Simulation summary

Calculations on CH2C(C)CH2* → CH2C(C)CH* + H* on Ru(10-11) with harmonic transition-state theory on RPBE//rev-vdW-DF2 yield a log10 of the forward rate constant in s⁻¹ (200 °C) of 6.7, a log10 of the forward rate constant in s⁻¹ (300 °C) of 7.8, a log10 of the forward rate constant in s⁻¹ (400 °C) of 8.6 and a log10 of the backward rate constant in s⁻¹ (300 °C, per site at unit coverages) of 6.9.

Calculations on the elementary step N2H4* → 2NH2* on the Mo(321) surface with harmonic transition-state theory on r2SCAN+rVV10//rev-vdW-DF2 (remark: the same calculation in rev-vdW-DF2 missed its lab check on barriers) yield a log10 of the forward rate constant in s⁻¹ (200 °C) of 12.0, a log10 of the forward rate constant in s⁻¹ (300 °C) of 12.3, a log10 of the forward rate constant in s⁻¹ (400 °C) of 12.5, a log10 of the backward rate constant in s⁻¹ (300 °C, per site at unit coverages) of -21.3 and a log10 of the reaction probability per collision from the gas (300 °C) of 0.0.

With harmonic transition-state theory on r2SCAN+rVV10//rev-vdW-DF2, we obtain for the surface reaction IrF_ad → Ir_ad + F_ad on C/Ir(111) (C precoverage 3.9 atoms nm⁻²) (lateral cell area: 1.03 nm²) (remark: the same calculation in rev-vdW-DF2 missed its lab check on clean surfaces' barriers; the saddle has no imaginary mode on a rigid slab; the layer rearranges into a higher form than its reference, and a lower one may exist; the search may have missed a lower arrangement of the layer) a log10 of the forward rate constant in s⁻¹ (200 °C) of -6.7, a log10 of the forward rate constant in s⁻¹ (300 °C) of -3.4, a log10 of the forward rate constant in s⁻¹ (400 °C) of -1.1 and a log10 of the backward rate constant in s⁻¹ (300 °C, per site at unit coverages) of 9.0.

Calculations on the reaction Rh(acac)(cod)* → Rh(cyclo[CH2CH2CHCHCH2CHCHCH])(acac)* + H* on Rh(111) precovered with 3.8 NH per nm² (1.57 nm² cell, acac: acetylacetonate, cod: 1,5-cyclooctadiene) with harmonic transition-state theory on optB88-vdW//rev-vdW-DF2 (remark: the same calculation in rev-vdW-DF2 missed its lab check on clean surfaces' barriers; may be too fast, as any rise to the separated fragments isn't counted) yield a log10 of the forward rate constant in s⁻¹ (200 °C) of 3.2, a log10 of the forward rate constant in s⁻¹ (300 °C) of 4.9 and a log10 of the forward rate constant in s⁻¹ (400 °C) of 6.1.

With harmonic transition-state theory on rev-vdW-DF2, we obtain for surface decomposition of CH3CH(CH3)O* to CH3C(CH3)O* + H* on the Si termination of TiSi2(111) in the C54 phase (remark: this method missed its lab check on barriers) a log10 of the forward rate constant in s⁻¹ (200 °C) of 0.8, a log10 of the forward rate constant in s⁻¹ (300 °C) of 3.0, a log10 of the forward rate constant in s⁻¹ (400 °C) of 4.5 and a log10 of the backward rate constant in s⁻¹ (300 °C, per site at unit coverages) of 6.7.

With harmonic transition-state theory on r2SCAN+rVV10//rev-vdW-DF2, we obtain for the reaction MoO(OH)* + H* → MoO* + H2O* on Si-terminated hexagonal MoSi2(10-11) (remark: the same calculation in rev-vdW-DF2 missed its lab check on barriers; the barrier may be far too high, as the path may not begin at the reactant's lowest pose; only an estimate, as no saddle converged) a log10 of the forward rate constant in s⁻¹ (200 °C, per site at unit coverages) of -10.9, a log10 of the forward rate constant in s⁻¹ (300 °C, per site at unit coverages) of -6.2, a log10 of the forward rate constant in s⁻¹ (400 °C, per site at unit coverages) of -2.8 and a log10 of the backward rate constant in s⁻¹ (300 °C, per site at unit coverages) of 7.7.